Na4NiO4 (P-1) | r2SCAN+U | share of the positive part of the expansion at 300 K that modes with a negative Grüneisen parameter cancel, by r2SCAN+U: 1 % | mean linear thermal expansion at 300 K in the full quasi-harmonic approximation by r2SCAN+U: 18.1 10⁻⁶/K
Sc3SnN (Pm-3m), (310)-oriented surface | DFT (r2SCAN) | surface energy: 1.44 J/m²